DFT results

Calculations on a hydroxyl's O at interstitial H (charge +1) in In-Ga-Zn oxide (amorphous, 2:1:3 metal atomic ratio) with r2SCAN ΔSCF (remark: a learned potential made the glass; some sites include a lasting rearrangement of the glass) yield a site-to-site variation (1σ) in the O 1s core-level shift across 8 sites of 0.46 eV.
Calculations on the O atom (of those within 4 Å) whose 1s level changes most at an O vacancy holding one H (charge +1) in In-Ga-Zn oxide (amorphous, 2:1:1 metal atomic ratio) with LAK ΔSCF on r2SCAN geometries (remark: not checked against measurements; a learned potential made the glass; some sites include a lasting rearrangement of the glass) yield a site-to-site variation (1σ) in the O 1s core-level shift across 20 sites of 0.37 eV.
With r2SCAN ΔSCF, we obtain for a hydroxyl's O at interstitial H (charge +1) in In-Ga-Zn oxide (amorphous, 4:2:3 metal atomic ratio) (remark: a learned potential made the glass; some sites aren't minima in HSE06; some sites include a lasting rearrangement of the glass) a site-to-site variation (1σ) in the O 1s core-level shift across 23 sites of 0.35 eV.
With HSE06 ΔSCF on r2SCAN geometries, we obtain for the O atom (of those within 4 Å) whose 1s level changes most at interstitial H (charge -1) in amorphous In-Ga-O with In:Ga = 3:1 (remark: not checked against measurements; a learned potential made the glass; some sites aren't minima in HSE06; some sites include a lasting rearrangement of the glass; most sites probably have a lower form) a site-to-site variation (1σ) in the O 1s core-level shift across 16 sites of 0.38 eV.
With HSE06 ΔSCF on r2SCAN geometries, we obtain for the O atom (of those within 4 Å) whose 1s level changes most at an O vacancy (charge +2) in amorphous InGaZnO4 of low density (5.24 g/cm³) (remark: not checked against measurements; a learned potential made the glass; some sites aren't minima in HSE06; most sites include a lasting rearrangement of the glass) a site-to-site variation (1σ) in the O 1s core-level shift across 32 sites of 0.58 eV.